Within r2SCAN, Sc₃RhC₄ [Immm, no. 71] is found to have a net spin moment of 0.00 μB/atom.

PtCd₂Zn₂ [Pn3̄m, no. 224] was studied in r2SCAN, where its crystallographic density Dx equals 8.48 g cm⁻³, its energy relative to the most stable decomposition products equals 99 meV/atom, its cohesive energy per atom equals 2.38 eV per atom and its electronic DOS g(EF) equals 0.19 per eV per atom.

PdAu₂Cl₄ [P1̄, no. 2] was studied in r²SCAN+rVV10, where its E_form equals -0.47 eV per atom.

K2NaCrAs2 [Ibam] was studied in r2SCAN, where its largest atom-resolved magnetic moment equals 3.16 Bohr magnetons, its Js equals 0.21 T, its abs((N_↑ − N_↓)/(N_↑ + N_↓)) at EF equals 100 % and its magnetic energy difference ΔE = E_other − EFM (lowest-energy other order) equals 3 meV per magnetic atom.